anisotropic Eliashberg theory in PBEsol predicts that Sr2PaN2 (space group P-3m1) has a critical temperature within the anisotropic Migdal–Eliashberg formalism of 0.4 K.

anisotropic Eliashberg theory in PBEsol predicts that CaRh6As4 (space group P-6m2) has a critical temperature within the anisotropic Migdal–Eliashberg formalism of 0.7 K.